Computed values

MoSeTe (P63mc), at 8 GPa by DFT (LDA) -> harmonic mean of the directional hole effective masses 0.928 m_e
Cl8InTa (P2) by DFT (LDA) (remark: doubtful: it relaxed to a cell whose proportions differ from the given one's by over 8%) -> harmonic mean of the directional hole effective masses 1.644 m_e
Cl6Cs2InNa (Fm-3m), +0.8% biaxial strain in the (001) plane by optB88-vdW (remark: doubtful) -> harmonic mean of the directional hole effective masses 1.662 m_e
Cl4MgSr (Cmc21) by r²SCAN+D4 (remark: doubtful) -> harmonic mean of the directional hole effective masses 2.645 m_e
NaZnF3 (Pnma) by DFT-PBE (remark: doubtful) -> harmonic mean of the directional hole effective masses 1.588 m_e
Ga2AlN3 (P3m1), at 6 GPa by GLLB-SC -> harmonic mean of the directional hole effective masses 0.745 m_e
Ba2O6TiZr (Fm-3m) by GLLB-SC (remark: doubtful) -> harmonic mean of the directional hole effective masses 1.497 m_e
AlBrPRb (Cc), +1% biaxial strain in the (100) plane by vdW-DF-C09 -> harmonic mean of the directional hole effective masses 1.717 m_e, E(ε) − E(0) 0.668 meV atom⁻¹, ⟨σ∥⟩ (tension positive) 0.351 GPa
InN6Sc2Y3 (P2/m), +0.75% uniaxial strain along [100] by PW91 -> harmonic mean of the directional hole effective masses 0.479 m_e
CaO6SrTi2 (I-42m) by BLYP (remark: doubtful) -> harmonic mean of the directional hole effective masses 1.763 m_e
wurtz-stannite CdLi2S4Sn by mBJ -> harmonic mean of the directional hole effective masses 0.920 m_e
ordered Na0.5Li0.5S (P63/mmc), -0.8% uniaxial strain along [1-100] by DFT-PBE -> harmonic mean of the directional hole effective masses 0.727 m_e
Al2As5B2Ga (Imm2), -1% uniaxial strain along [100] by DFT (r2SCAN) -> harmonic mean of the directional hole effective masses 0.245 m_e, E(ε) − E(0) 0.960 meV atom⁻¹, axial stress under uniaxial loading (tensile positive) -1.647 GPa
Cl6Cs2GeSn (Pm) by DFT (LDA) (remark: doubtful) -> harmonic mean of the directional hole effective masses 1.577 m_e
AsP3Sn2Zn2 (C2) by PBEsol+U -> harmonic mean of the directional hole effective masses 0.147 m_e
I6LiSbTl2 (Fm-3m) by DFT (LDA) (remark: doubtful) -> harmonic mean of the directional hole effective masses 1.033 m_e